DFT results

one adsorbed Cr atom on an Ni(100) substrate was studied in RPBE (remark: the same calculation in r2SCAN+rVV10 missed its lab check on metal adatoms), where its adsorption energy from the free atom (negative if bound) equals -2.596 eV.
a single Si adatom on monolayer 1T-ZrS2 was studied in r2SCAN+rVV10 (remark: not checked against measurements; may depend on the cell and k-mesh), where its adsorption energy from the free atom (negative if bound) equals -2.843 eV.
a single F adatom on clean InAs(110) was studied in r2SCAN+rVV10 (remark: not checked against measurements), where its adsorption energy from the free atom (negative if bound) equals -3.438 eV.
Within PBEsol, one Mn adatom on the Rh(111) surface biaxially compressed by 1.5% (remark: the same calculation in r2SCAN+rVV10 missed its lab check on metal adatoms) is found to have an adsorption energy from the free atom (negative if bound) of -3.938 eV.
Within PBEsol, a single Pb adatom on monolayer 1T-PtSe2 (remark: the same calculation in r2SCAN+rVV10 missed its lab check on metal adatoms) is found to have an adsorption energy from the free atom (negative if bound) of -1.870 eV.
Pt adatom on monolayer MoS2, biaxial tensile strain ε = 3%, single-adatom limit was studied in PBEsol (remark: the same calculation in r2SCAN+rVV10 missed its lab check on metal adatoms), where its adsorption energy from the free atom (negative if bound) equals -3.819 eV.
a copper adatom on vanadium (110) was studied in r2SCAN+rVV10 (remark: this method missed its lab check on metal adatoms; the slab's magnetism may be an artefact), where its adsorption energy from the free atom (negative if bound) equals -3.854 eV.
a lone In adatom on bare anatase TiO2(101) was studied in r2SCAN+rVV10 (remark: this method missed its lab check on metal adatoms), where its adsorption energy from the free atom (negative if bound) equals -2.567 eV.
Within RPBE, a single Pt adatom on θ-TaN(0001), with a full layer of NH in the places of the next N (remark: the same calculation in r2SCAN+rVV10 missed its lab check on metal adatoms; an idealized termination) is found to have an adsorption energy from the free atom (negative if bound) of -1.164 eV.
Os/NiSi(010) (single adatom, clean surface, Pnma setting with b shortest) was studied in RPBE (remark: the same calculation in r2SCAN+rVV10 missed its lab check on metal adatoms; the thin slab distorts; the surface is metastable, as it has a lower form), where its adsorption energy from the free atom (negative if bound) equals -7.258 eV.
a single Ru adatom on monolayer h-BN under 1.5% of biaxial tension was studied in PBEsol (remark: the same calculation in r2SCAN+rVV10 missed its lab check on metal adatoms), where its adsorption energy from the free atom (negative if bound) equals -1.773 eV.
Within r2SCAN+rVV10, a single Hf adatom on Al(100) (remark: this method missed its lab check on metal adatoms) is found to have an adsorption energy from the free atom (negative if bound) of -4.638 eV.
Within RPBE, one adsorbed Ga atom on an Cu(110) substrate (remark: the same calculation in r2SCAN+rVV10 missed its lab check on metal adatoms) is found to have an adsorption energy from the free atom (negative if bound) of -2.763 eV.
Within RPBE, a single Au adatom on clean ZrN(100) (remark: the same calculation in r2SCAN+rVV10 missed its lab check on metal adatoms; the program warned about an electronic state) is found to have an adsorption energy from the free atom (negative if bound) of -2.696 eV.
a single Zr atom adsorbed on Ru(0001) with a monolayer of H in the fcc hollow sites was studied in RPBE (remark: the same calculation in r2SCAN+rVV10 missed its lab check on metal adatoms), where its adsorption energy from the free atom (negative if bound) equals -5.515 eV.
Within r2SCAN+rVV10, a single Os adatom on Pd(111) (remark: this method missed its lab check on metal adatoms; functionals disagree on its spin; the slab's magnetism may be an artefact) is found to have an adsorption energy from the free atom (negative if bound) of -4.874 eV.
a single Re adatom on Ag(111) was studied in PBEsol (remark: the same calculation in r2SCAN+rVV10 missed its lab check on metal adatoms), where its adsorption energy from the free atom (negative if bound) equals -2.474 eV.
Within PBEsol, a single Sb adatom on monolayer 1T-SnS2 (remark: not checked against measurements) is found to have an adsorption energy from the free atom (negative if bound) of -1.552 eV.
one adsorbed Na atom on an Au(100) substrate was studied in r2SCAN+rVV10 (remark: this method missed its lab check on metal adatoms), where its adsorption energy from the free atom (negative if bound) equals -2.609 eV.
one Ti adatom on the Co(0001) surface biaxially compressed by 1.5% was studied in r2SCAN+rVV10 (remark: this method missed its lab check on metal adatoms), where its adsorption energy from the free atom (negative if bound) equals -4.986 eV.
Within PBEsol, one adsorbed Al atom on an Pt(100) substrate (remark: the same calculation in r2SCAN+rVV10 missed its lab check on metal adatoms) is found to have an adsorption energy from the free atom (negative if bound) of -6.336 eV.